DFT results

Calculations on the gas-phase ion-pair formation e⁻ + SiBr(OMe)3 → Si(OMe)3⁺ + Br⁻ + e⁻ with B2GP-PLYP-D3(BJ)//ωB97X-D3(BJ) (remark: not checked against measurements) yield a minimum energy thermochemically required for the reaction at 0 K of 7.13 eV.